Simulation summary

Task: estimate the PET-OMAD-S (machine-learned potential) result for antiperovskite Y3TlC.
Answer: isotropic aggregate VP 4.829 km s⁻¹, transverse elastic wave velocity in the polycrystal 3.017 km s⁻¹ and ΘD (elastic) 348.2 K

Q: What does DFT-PBEsol give for In4AlGaP2As4 (space group Cm)?
A: The isotropic aggregate VP is 4.616 km s⁻¹, the transverse elastic wave velocity in the polycrystal is 2.545 km s⁻¹ and the ΘD (elastic) is 287.2 K.

Experiment gives InP (F-43m) a longitudinal speed of sound of 5.13 km/s and a transverse speed of sound of 3.1 km/s. Experiment gives InP (zincblende, F-43m) a Debye temperature of 420 K (273 K, calorimetric).
Task: estimate the DFT-r2SCAN result for wurtzite InP (space group P63mc).
Answer: isotropic aggregate VP 4.902 km s⁻¹, transverse elastic wave velocity in the polycrystal 2.699 km s⁻¹ and ΘD (elastic) 303.3 K

Q: What does PET-OMAD-S (machine-learned potential) give for Sr3NBi (space group Pm-3m)?
A: The isotropic aggregate VP is 4.259 km s⁻¹, the transverse elastic wave velocity in the polycrystal is 2.704 km s⁻¹ and the ΘD (elastic) is 292.9 K.

Q: What does DFT-HSE06 give for KRbAuBr3Cl (space group Pm)?
A: The isotropic aggregate VP is 2.155 km s⁻¹, the transverse elastic wave velocity in the polycrystal is 1.209 km s⁻¹ and the ΘD (elastic) is 121.3 K.

Q: What does PET-OMat-S (machine-learned potential) give for Ga2AlIn4P7 (space group Imm2)?
A: The isotropic aggregate VP is 5.259 km s⁻¹, the transverse elastic wave velocity in the polycrystal is 2.993 km s⁻¹ and the ΘD (elastic) is 344.1 K.

Q: What does PET-OMat-S (machine-learned potential) give for TaCu2Al (space group Fm-3m)?
A: The isotropic aggregate VP is 4.583 km s⁻¹, the transverse elastic wave velocity in the polycrystal is 1.915 km s⁻¹ and the ΘD (elastic) is 266.4 K.

Task: estimate the DFT-PBEsol result for WTaNbMo3 (space group Cmm2).
Answer: isotropic aggregate VP 5.510 km s⁻¹, transverse elastic wave velocity in the polycrystal 2.800 km s⁻¹ and ΘD (elastic) 370.3 K

Q: What does MACE-MPA-0 (machine-learned potential) give for FePdNi4 (space group F-43m)?
A: The isotropic aggregate VP is 5.846 km s⁻¹, the transverse elastic wave velocity in the polycrystal is 3.016 km s⁻¹ and the ΘD (elastic) is 434.9 K.

Task: estimate the PET-OMat-S (machine-learned potential) result for AlRuPdIn (space group F-43m).
Answer: isotropic aggregate VP 4.766 km s⁻¹, transverse elastic wave velocity in the polycrystal 2.094 km s⁻¹ and ΘD (elastic) 281.0 K

Q: What does DFT-PBEsol give for Hf8Rh2AgAu (space group I4/mmm)?
A: The isotropic aggregate VP is 4.042 km s⁻¹, the transverse elastic wave velocity in the polycrystal is 2.103 km s⁻¹ and the ΘD (elastic) is 262.3 K.

Task: estimate the DFT-PBEsol result for Al2AsSb (space group Pmm2).
Answer: isotropic aggregate VP 5.133 km s⁻¹, transverse elastic wave velocity in the polycrystal 2.885 km s⁻¹ and ΘD (elastic) 323.3 K